[ωB97M-V/SMD//B3LYP-D4] the aqueous cleavage of the In-O bond of In(OH)2(H2O)-OSn(OH)3 (a cluster model of an oxide of In, Ga, Zn or Sn, such as IGZO or ITO) by HCl, 3 further explicit waters, etchant at 1 mol/L, its parts already together, a path on which the metal first binds the new group (remark: this method missed its lab check; the metal has fewer neighbors than in many solids, so may react far more easily than its film; the metal may hold too few waters; ωB97M-V's barriers on metals are below measured ones; forms with a further bridge, which can be much lower, were left out): gas-phase electronic part of the Gibbs energy barrier at 25 °C = 12.0 kJ/mol, continuum solvation part of the Gibbs energy barrier at 25 °C = 20.5 kJ/mol, zero-point part of the Gibbs energy barrier at 25 °C = 5.9 kJ/mol, thermal enthalpy part of the Gibbs energy barrier at 25 °C = -7.1 kJ/mol, entropic (-TΔS) part of the Gibbs energy barrier at 25 °C = 15.1 kJ/mol
[ωB97M-V/SMD//B3LYP-D4] F⁻ attack on a Si(OH)3-OSiH3 cluster representing SiO2 with Si–O bond rupture in aqueous medium, 4 further explicit waters, etchant at 1 mol/L, associative path (remark: this method missed its lab check): gas-phase electronic part of the Gibbs energy barrier at 25 °C = -105.9 kJ/mol, continuum solvation part of the Gibbs energy barrier at 25 °C = 85.0 kJ/mol, zero-point part of the Gibbs energy barrier at 25 °C = 15.1 kJ/mol, thermal enthalpy part of the Gibbs energy barrier at 25 °C = -5.1 kJ/mol, entropic (-TΔS) part of the Gibbs energy barrier at 25 °C = 66.6 kJ/mol
[ωB97M-V/SMD//B3LYP-D4] the aqueous cleavage of the Si-O bond of Si(OH)3-OSi(OH)3 (a cluster model of SiO2) by OH⁻, 3 further explicit waters, etchant at 1 mol/L, associative path (remark: this method missed its lab check): gas-phase electronic part of the Gibbs energy barrier at 25 °C = 43.5 kJ/mol, continuum solvation part of the Gibbs energy barrier at 25 °C = 1.9 kJ/mol, zero-point part of the Gibbs energy barrier at 25 °C = -4.8 kJ/mol, thermal enthalpy part of the Gibbs energy barrier at 25 °C = -2.4 kJ/mol, entropic (-TΔS) part of the Gibbs energy barrier at 25 °C = 5.4 kJ/mol
[ωB97M-V/SMD//B3LYP-D4] Ti-N cleavage by F⁻(aq) in TiF3-NH2 (oxidized Ti nitride surface, cluster model), 3 further explicit waters, etchant at 1 mol/L, a path on which the metal first binds the new group (remark: this method missed its lab check; the metal has fewer neighbors than in many solids, so may react far more easily than its film; the metal may hold too few waters; ωB97M-V's barriers on metals are below measured ones): gas-phase electronic part of the Gibbs energy barrier at 25 °C = 25.5 kJ/mol, continuum solvation part of the Gibbs energy barrier at 25 °C = 27.3 kJ/mol, zero-point part of the Gibbs energy barrier at 25 °C = -6.9 kJ/mol, thermal enthalpy part of the Gibbs energy barrier at 25 °C = 1.3 kJ/mol, entropic (-TΔS) part of the Gibbs energy barrier at 25 °C = -5.7 kJ/mol
[ωB97M-V/SMD//B3LYP-D4] reaction Si(OSiH3)(OH)2-OSiH3 + CH3COOH (aq, Si-O cleavage, SiO2 cluster model), 3 further explicit waters, etchant at 1 mol/L, associative path (remark: this method missed its lab check): gas-phase electronic part of the Gibbs energy barrier at 25 °C = -7.2 kJ/mol, continuum solvation part of the Gibbs energy barrier at 25 °C = 14.6 kJ/mol, zero-point part of the Gibbs energy barrier at 25 °C = 9.6 kJ/mol, thermal enthalpy part of the Gibbs energy barrier at 25 °C = -2.9 kJ/mol, entropic (-TΔS) part of the Gibbs energy barrier at 25 °C = 63.5 kJ/mol
[ωB97M-V/SMD//B3LYP-D4] cleavage of the Y–O bond by H2O2 (O–O bond retained) in water for the Y(OH)F(H2O)-OY(OH)2(H2O) cluster model of Y2O3, 3 further explicit waters, etchant at 1 mol/L, a path on which the metal first binds the new group (remark: this method missed its lab check; the metal has fewer neighbors than in many solids, so may react far more easily than its film; the metal may hold too few waters; ωB97M-V's barriers on metals are below measured ones; forms with a further bridge, which can be much lower, were left out): gas-phase electronic part of the Gibbs energy barrier at 25 °C = 48.2 kJ/mol, continuum solvation part of the Gibbs energy barrier at 25 °C = -3.2 kJ/mol, zero-point part of the Gibbs energy barrier at 25 °C = -4.8 kJ/mol, thermal enthalpy part of the Gibbs energy barrier at 25 °C = -2.4 kJ/mol, entropic (-TΔS) part of the Gibbs energy barrier at 25 °C = 4.2 kJ/mol
[ωB97M-V/SMD//B3LYP-D4] aqueous-phase Ge–H bond breaking by F⁻ attack on a GeH(GeH3)2–H cluster representing germanium, 3 further explicit waters, etchant at 1 mol/L, direct path with no adduct (remark: this method missed its lab check; ωB97M-V's barriers for Ge and SiGe are far above those from measured etch rates): gas-phase electronic part of the Gibbs energy barrier at 25 °C = 68.5 kJ/mol, continuum solvation part of the Gibbs energy barrier at 25 °C = 54.4 kJ/mol, zero-point part of the Gibbs energy barrier at 25 °C = -2.6 kJ/mol, thermal enthalpy part of the Gibbs energy barrier at 25 °C = -0.9 kJ/mol, entropic (-TΔS) part of the Gibbs energy barrier at 25 °C = 56.3 kJ/mol
[ωB97M-V/SMD//B3LYP-D4] the aqueous cleavage of the Si-H bond of Si(OSiH3)(SiH3)2-H (a cluster model of silicon's native oxide) by F⁻, 3 further explicit waters, etchant at 1 mol/L, associative path (remark: this method missed its lab check): gas-phase electronic part of the Gibbs energy barrier at 25 °C = -33.5 kJ/mol, continuum solvation part of the Gibbs energy barrier at 25 °C = 63.0 kJ/mol, zero-point part of the Gibbs energy barrier at 25 °C = -1.1 kJ/mol, thermal enthalpy part of the Gibbs energy barrier at 25 °C = -3.1 kJ/mol, entropic (-TΔS) part of the Gibbs energy barrier at 25 °C = 63.2 kJ/mol
[ωB97M-V/SMD//B3LYP-D4] oxidation by aqueous H2O2 of the Si-Si bond at a (100)-like SiH2-Si edge site of the H-terminated Si10 cage model of silicon, 3 further explicit waters, etchant at 1 mol/L, multistep oxidation (remark: this method missed its lab check; a lower path may exist): gas-phase electronic part of the Gibbs energy barrier at 25 °C = 65.0 kJ/mol, continuum solvation part of the Gibbs energy barrier at 25 °C = 10.4 kJ/mol, zero-point part of the Gibbs energy barrier at 25 °C = -1.3 kJ/mol, thermal enthalpy part of the Gibbs energy barrier at 25 °C = 0.2 kJ/mol, entropic (-TΔS) part of the Gibbs energy barrier at 25 °C = 54.9 kJ/mol
[ωB97M-V/SMD//B3LYP-D4] the aqueous cleavage of the In-P bond of InCl2(H2O)-PH2 (a cluster model of InP) by acid hydrolysis with H3O⁺, 3 further explicit waters, etchant at 1 mol/L, hydrolysis (remark: this method missed its lab check; the metal has fewer neighbors than in many solids, so may react far more easily than its film; the metal may hold too few waters; ωB97M-V's barriers on metals are below measured ones): gas-phase electronic part of the Gibbs energy barrier at 25 °C = 17.5 kJ/mol, continuum solvation part of the Gibbs energy barrier at 25 °C = -4.0 kJ/mol, zero-point part of the Gibbs energy barrier at 25 °C = 2.6 kJ/mol, thermal enthalpy part of the Gibbs energy barrier at 25 °C = -5.5 kJ/mol, entropic (-TΔS) part of the Gibbs energy barrier at 25 °C = 68.1 kJ/mol
[ωB97M-V/SMD//B3LYP-D4] aqueous cleavage of the Si-O bond of SiH-O at a corner of the cage Si4O6, whose other corners bear H (a cluster model of hydrogen silsesquioxane) by HF2⁻, 3 further explicit waters, etchant at 1 mol/L, associative path (remark: this method missed its lab check; rough, as its top isn't a saddle): gas-phase electronic part of the Gibbs energy barrier at 25 °C = -41.5 kJ/mol, continuum solvation part of the Gibbs energy barrier at 25 °C = 16.5 kJ/mol, zero-point part of the Gibbs energy barrier at 25 °C = 4.8 kJ/mol, thermal enthalpy part of the Gibbs energy barrier at 25 °C = 1.6 kJ/mol, entropic (-TΔS) part of the Gibbs energy barrier at 25 °C = 51.0 kJ/mol
[ωB97M-V/SMD//B3LYP-D4] the aqueous oxidation of the Si-Ge bond of SiH(OH)2-GeH3 (a cluster model of SiGe) by HO2⁻, 3 further explicit waters, etchant at 1 mol/L, multistep oxidation (remark: this method missed its lab check; ωB97M-V's barriers for Ge and SiGe are far above those from measured etch rates): gas-phase electronic part of the Gibbs energy barrier at 25 °C = 12.8 kJ/mol, continuum solvation part of the Gibbs energy barrier at 25 °C = 10.4 kJ/mol, zero-point part of the Gibbs energy barrier at 25 °C = 1.2 kJ/mol, thermal enthalpy part of the Gibbs energy barrier at 25 °C = -3.0 kJ/mol, entropic (-TΔS) part of the Gibbs energy barrier at 25 °C = 8.1 kJ/mol
[ωB97M-V/SMD//B3LYP-D4] aqueous-phase silicon–nitrogen bond hydrolysis assisted by H2SO4 in silicon nitride modeled as the Si(OH)3-NHSiH3 cluster, 3 further explicit waters, etchant at 1 mol/L, its parts already together, associative path (remark: this method missed its lab check; ωB97M-V's Si-N barriers are far below those from measured etch rates): gas-phase electronic part of the Gibbs energy barrier at 25 °C = -123.2 kJ/mol, continuum solvation part of the Gibbs energy barrier at 25 °C = 84.8 kJ/mol, zero-point part of the Gibbs energy barrier at 25 °C = 8.9 kJ/mol, thermal enthalpy part of the Gibbs energy barrier at 25 °C = -3.3 kJ/mol, entropic (-TΔS) part of the Gibbs energy barrier at 25 °C = 61.0 kJ/mol
[ωB97M-V/SMD//B3LYP-D4] Si-C cleavage by HF2⁻(aq) in Si(OH)2F-CH2SiH3 (cluster model for SiC or SiCO), 3 further explicit waters, etchant at 1 mol/L, associative path (remark: this method missed its lab check): gas-phase electronic part of the Gibbs energy barrier at 25 °C = 56.4 kJ/mol, continuum solvation part of the Gibbs energy barrier at 25 °C = 22.4 kJ/mol, zero-point part of the Gibbs energy barrier at 25 °C = 3.5 kJ/mol, thermal enthalpy part of the Gibbs energy barrier at 25 °C = 1.1 kJ/mol, entropic (-TΔS) part of the Gibbs energy barrier at 25 °C = 51.6 kJ/mol
[ωB97M-V/SMD//B3LYP-D4] aqueous-phase acidic hydrolysis of the silicon–nitrogen bond by H3O⁺ in silicon nitride modeled as the Si(NHSiH3)2(NH2)-NHSiH3 cluster, 3 further explicit waters, etchant at 1 mol/L, associative path (remark: this method missed its lab check; ωB97M-V's Si-N barriers are far below those from measured etch rates): gas-phase electronic part of the Gibbs energy barrier at 25 °C = 42.3 kJ/mol, continuum solvation part of the Gibbs energy barrier at 25 °C = -30.5 kJ/mol, zero-point part of the Gibbs energy barrier at 25 °C = 6.6 kJ/mol, thermal enthalpy part of the Gibbs energy barrier at 25 °C = -10.6 kJ/mol, entropic (-TΔS) part of the Gibbs energy barrier at 25 °C = 25.1 kJ/mol
[ωB97M-V/SMD//B3LYP-D4] Ga–As bond oxidation in Ga(OH)2(H2O)-AsH2 (GaAs cluster model) by aqueous H2O2, 1 further explicit water, etchant at 1 mol/L, multistep oxidation (remark: this method missed its lab check; B3LYP-D4 and ωB97M-V disagree, so the saddle may be misplaced; probably too high, as this functional overestimates saddles with a long O-O bond; the metal has fewer neighbors than in many solids, so may react far more easily than its film; the metal may hold too few waters; ωB97M-V's barriers on metals are below measured ones): gas-phase electronic part of the Gibbs energy barrier at 25 °C = 30.6 kJ/mol, continuum solvation part of the Gibbs energy barrier at 25 °C = 36.4 kJ/mol, zero-point part of the Gibbs energy barrier at 25 °C = -0.3 kJ/mol, thermal enthalpy part of the Gibbs energy barrier at 25 °C = -1.2 kJ/mol, entropic (-TΔS) part of the Gibbs energy barrier at 25 °C = 51.7 kJ/mol
[ωB97M-V/SMD//B3LYP-D4] H3O⁺-assisted Si–O scission of Si(NH2)2(OH)-OSiH3 (SiON cluster model) by HF in water, 3 further explicit waters, etchant at 1 mol/L, its parts already together, associative path (remark: this method missed its lab check; probably overstates the barrier, as another protonated group would leave first): gas-phase electronic part of the Gibbs energy barrier at 25 °C = 21.6 kJ/mol, continuum solvation part of the Gibbs energy barrier at 25 °C = 11.9 kJ/mol, zero-point part of the Gibbs energy barrier at 25 °C = -1.4 kJ/mol, thermal enthalpy part of the Gibbs energy barrier at 25 °C = -1.5 kJ/mol, entropic (-TΔS) part of the Gibbs energy barrier at 25 °C = 4.0 kJ/mol
[ωB97M-V/SMD//B3LYP-D4] F⁻ attack on a Ga(OH)2(H2O)-OGa(OH)2(H2O) cluster representing Ga2O3 with Ga–O bond rupture in aqueous medium, 3 further explicit waters, etchant at 1 mol/L, a path on which the metal first binds the new group (remark: this method missed its lab check; the metal has fewer neighbors than in many solids, so may react far more easily than its film; the metal may hold too few waters; ωB97M-V's barriers on metals are below measured ones; forms with a further bridge, which can be much lower, were left out): gas-phase electronic part of the Gibbs energy barrier at 25 °C = -220.9 kJ/mol, continuum solvation part of the Gibbs energy barrier at 25 °C = 151.1 kJ/mol, zero-point part of the Gibbs energy barrier at 25 °C = 24.8 kJ/mol, thermal enthalpy part of the Gibbs energy barrier at 25 °C = -11.5 kJ/mol, entropic (-TΔS) part of the Gibbs energy barrier at 25 °C = 85.1 kJ/mol
[ωB97M-V/SMD//B3LYP-D4] acid hydrolysis of the Zr–N bond by aqueous H3O⁺ in the ZrF3-NHZr(OH)3 cluster model of an oxidized zirconium nitride surface, 3 further explicit waters, etchant at 1 mol/L, hydrolysis (remark: this method missed its lab check; the metal has fewer neighbors than in many solids, so may react far more easily than its film; the metal may hold too few waters; ωB97M-V's barriers on metals are below measured ones; forms with a further bridge, which can be much lower, were left out): gas-phase electronic part of the Gibbs energy barrier at 25 °C = 42.4 kJ/mol, continuum solvation part of the Gibbs energy barrier at 25 °C = 7.7 kJ/mol, zero-point part of the Gibbs energy barrier at 25 °C = -1.0 kJ/mol, thermal enthalpy part of the Gibbs energy barrier at 25 °C = -1.3 kJ/mol, entropic (-TΔS) part of the Gibbs energy barrier at 25 °C = 4.3 kJ/mol
[ωB97M-V/SMD//B3LYP-D4] Si-C cleavage by HF2⁻(aq) in Si(CH2SiH3)2F-CH2SiH3 (cluster model for SiC or SiCO), 3 further explicit waters, etchant at 1 mol/L, direct path with no adduct (remark: this method missed its lab check; B3LYP-D4 and ωB97M-V disagree, so the saddle may be misplaced): gas-phase electronic part of the Gibbs energy barrier at 25 °C = 48.8 kJ/mol, continuum solvation part of the Gibbs energy barrier at 25 °C = 52.4 kJ/mol, zero-point part of the Gibbs energy barrier at 25 °C = -0.3 kJ/mol, thermal enthalpy part of the Gibbs energy barrier at 25 °C = 2.9 kJ/mol, entropic (-TΔS) part of the Gibbs energy barrier at 25 °C = 49.9 kJ/mol
[ωB97M-V/SMD//B3LYP-D4] F⁻ attack on a Ge(OH)3-SnH3 cluster representing GeSn with Ge–Sn bond rupture in aqueous medium, 3 further explicit waters, etchant at 1 mol/L, associative path (remark: this method missed its lab check): gas-phase electronic part of the Gibbs energy barrier at 25 °C = -98.6 kJ/mol, continuum solvation part of the Gibbs energy barrier at 25 °C = 140.1 kJ/mol, zero-point part of the Gibbs energy barrier at 25 °C = 1.3 kJ/mol, thermal enthalpy part of the Gibbs energy barrier at 25 °C = -7.0 kJ/mol, entropic (-TΔS) part of the Gibbs energy barrier at 25 °C = 72.3 kJ/mol
[ωB97M-V/SMD//B3LYP-D4] aqueous cleavage of the Si-O bond of Si(OH)2-O in the ring Si(OH)2O(Si(OH)2O)2 (a cluster model of strained SiO2) by OH⁻, 3 further explicit waters, etchant at 1 mol/L, associative path (remark: this method missed its lab check): gas-phase electronic part of the Gibbs energy barrier at 25 °C = 67.4 kJ/mol, continuum solvation part of the Gibbs energy barrier at 25 °C = -7.8 kJ/mol, zero-point part of the Gibbs energy barrier at 25 °C = -8.6 kJ/mol, thermal enthalpy part of the Gibbs energy barrier at 25 °C = -5.5 kJ/mol, entropic (-TΔS) part of the Gibbs energy barrier at 25 °C = 11.7 kJ/mol
[ωB97M-V/SMD//B3LYP-D4] the aqueous oxidation of the Ge-H bond of GeH2(GeH3)-H (a cluster model of germanium) by H2O2, 3 further explicit waters, etchant at 1 mol/L, one-step oxidation (remark: this method missed its lab check; B3LYP-D4 and ωB97M-V disagree, so the saddle may be misplaced; probably too high, as this functional overestimates saddles with a long O-O bond; ωB97M-V's barriers for Ge and SiGe are far above those from measured etch rates): gas-phase electronic part of the Gibbs energy barrier at 25 °C = 96.2 kJ/mol, continuum solvation part of the Gibbs energy barrier at 25 °C = 30.3 kJ/mol, zero-point part of the Gibbs energy barrier at 25 °C = -6.0 kJ/mol, thermal enthalpy part of the Gibbs energy barrier at 25 °C = 0.6 kJ/mol, entropic (-TΔS) part of the Gibbs energy barrier at 25 °C = 47.1 kJ/mol
[ωB97M-V/SMD//B3LYP-D4] the aqueous cleavage of the Si-C bond of Si(CH2SiH3)2F-CH2SiH3 (a cluster model of SiC or SiCO) by HF, 3 further explicit waters, etchant at 1 mol/L, associative path (remark: this method missed its lab check): gas-phase electronic part of the Gibbs energy barrier at 25 °C = 134.6 kJ/mol, continuum solvation part of the Gibbs energy barrier at 25 °C = -19.0 kJ/mol, zero-point part of the Gibbs energy barrier at 25 °C = -1.2 kJ/mol, thermal enthalpy part of the Gibbs energy barrier at 25 °C = 0.5 kJ/mol, entropic (-TΔS) part of the Gibbs energy barrier at 25 °C = 49.8 kJ/mol
[ωB97M-V/SMD//B3LYP-D4] Si nitride Si-N scission by HF (Si(NH2)3-NHSiH3 cluster, aqueous phase), 3 further explicit waters, etchant at 1 mol/L, associative path (remark: this method missed its lab check; probably overstates the barrier, as another protonated group would leave first; ωB97M-V's Si-N barriers are far below those from measured etch rates): gas-phase electronic part of the Gibbs energy barrier at 25 °C = 73.3 kJ/mol, continuum solvation part of the Gibbs energy barrier at 25 °C = -5.6 kJ/mol, zero-point part of the Gibbs energy barrier at 25 °C = -10.1 kJ/mol, thermal enthalpy part of the Gibbs energy barrier at 25 °C = -3.1 kJ/mol, entropic (-TΔS) part of the Gibbs energy barrier at 25 °C = 7.0 kJ/mol
[ωB97M-V/SMD//B3LYP-D4] Si-O bond breaking by NH3 in the water-solvated Si(CH3)(OH)2-OSiH3 cluster model of a low-permittivity organosilicate, 3 further explicit waters, etchant at 1 mol/L, associative path (remark: this method missed its lab check): gas-phase electronic part of the Gibbs energy barrier at 25 °C = 77.1 kJ/mol, continuum solvation part of the Gibbs energy barrier at 25 °C = -40.6 kJ/mol, zero-point part of the Gibbs energy barrier at 25 °C = 16.8 kJ/mol, thermal enthalpy part of the Gibbs energy barrier at 25 °C = -6.3 kJ/mol, entropic (-TΔS) part of the Gibbs energy barrier at 25 °C = 65.1 kJ/mol
[ωB97M-V/SMD//B3LYP-D4] Ge-Si oxidation reaction of Ge(SiH3)F2-SiH3 (a molecular model of SiGe) with aqueous peroxyacetic acid, 3 further explicit waters, etchant at 1 mol/L, multistep oxidation (remark: this method missed its lab check; ωB97M-V's barriers for Ge and SiGe are far above those from measured etch rates): gas-phase electronic part of the Gibbs energy barrier at 25 °C = -11.0 kJ/mol, continuum solvation part of the Gibbs energy barrier at 25 °C = 16.0 kJ/mol, zero-point part of the Gibbs energy barrier at 25 °C = 4.0 kJ/mol, thermal enthalpy part of the Gibbs energy barrier at 25 °C = -1.7 kJ/mol, entropic (-TΔS) part of the Gibbs energy barrier at 25 °C = 56.0 kJ/mol
[ωB97M-V/SMD//B3LYP-D4] Si nitride Si-N bond cleavage by F⁻ (Si(NH2)(OH)2-NH2 cluster, water as solvent), 3 further explicit waters, etchant at 1 mol/L, associative path (remark: this method missed its lab check; ωB97M-V's Si-N barriers are far below those from measured etch rates): gas-phase electronic part of the Gibbs energy barrier at 25 °C = -78.7 kJ/mol, continuum solvation part of the Gibbs energy barrier at 25 °C = 58.4 kJ/mol, zero-point part of the Gibbs energy barrier at 25 °C = 18.1 kJ/mol, thermal enthalpy part of the Gibbs energy barrier at 25 °C = -7.1 kJ/mol, entropic (-TΔS) part of the Gibbs energy barrier at 25 °C = 67.9 kJ/mol
[ωB97M-V/SMD//B3LYP-D4] rupture of the Si–N linkage of Si(NH2)3–NHSi(OH)3 (a molecular model of silicon nitride) by HF and H3O⁺ acting together in water, 3 further explicit waters, etchant at 1 mol/L, its parts already together, associative path (remark: this method missed its lab check; probably overstates the barrier, as another protonated group would leave first; another path, with a much lower barrier, may be taken instead; ωB97M-V's Si-N barriers are far below those from measured etch rates): gas-phase electronic part of the Gibbs energy barrier at 25 °C = 171.8 kJ/mol, continuum solvation part of the Gibbs energy barrier at 25 °C = -88.6 kJ/mol, zero-point part of the Gibbs energy barrier at 25 °C = -12.4 kJ/mol, thermal enthalpy part of the Gibbs energy barrier at 25 °C = -1.5 kJ/mol, entropic (-TΔS) part of the Gibbs energy barrier at 25 °C = 4.1 kJ/mol
[ωB97M-V/SMD//B3LYP-D4] the aqueous cleavage of the Si-Br bond of Si(SiH3)3-Br (a cluster model of silicon after a halogen's etch) by HF, 1 further explicit water, etchant at 1 mol/L, associative path (remark: this method missed its lab check; rough, as its top isn't a saddle): gas-phase electronic part of the Gibbs energy barrier at 25 °C = 283.8 kJ/mol, continuum solvation part of the Gibbs energy barrier at 25 °C = -251.2 kJ/mol, zero-point part of the Gibbs energy barrier at 25 °C = 10.1 kJ/mol, thermal enthalpy part of the Gibbs energy barrier at 25 °C = 1.6 kJ/mol, entropic (-TΔS) part of the Gibbs energy barrier at 25 °C = 38.0 kJ/mol
[ωB97M-V/SMD//B3LYP-D4] aqueous cleavage of the Hf-O bond of Hf(OH)3-OY(OH)2(H2O) (a cluster model of doped or mixed HfO2) by HCl, 3 further explicit waters, etchant at 1 mol/L, its parts already together, a path on which the metal first binds the new group (remark: this method missed its lab check; the metal has fewer neighbors than in many solids, so may react far more easily than its film; the metal may hold too few waters; ωB97M-V's barriers on metals are below measured ones; forms with a further bridge, which can be much lower, were left out): gas-phase electronic part of the Gibbs energy barrier at 25 °C = 21.5 kJ/mol, continuum solvation part of the Gibbs energy barrier at 25 °C = 52.6 kJ/mol, zero-point part of the Gibbs energy barrier at 25 °C = 2.9 kJ/mol, thermal enthalpy part of the Gibbs energy barrier at 25 °C = -4.2 kJ/mol, entropic (-TΔS) part of the Gibbs energy barrier at 25 °C = 7.0 kJ/mol
[ωB97M-V/SMD//B3LYP-D4] the aqueous cleavage of the Ge-O bond of Ge(GeH3)3-OH (a cluster model of germanium) by HCl, 3 further explicit waters, etchant at 1 mol/L, its parts already together, direct path with no adduct (remark: this method missed its lab check): gas-phase electronic part of the Gibbs energy barrier at 25 °C = 62.8 kJ/mol, continuum solvation part of the Gibbs energy barrier at 25 °C = -28.2 kJ/mol, zero-point part of the Gibbs energy barrier at 25 °C = -7.3 kJ/mol, thermal enthalpy part of the Gibbs energy barrier at 25 °C = -7.6 kJ/mol, entropic (-TΔS) part of the Gibbs energy barrier at 25 °C = 16.6 kJ/mol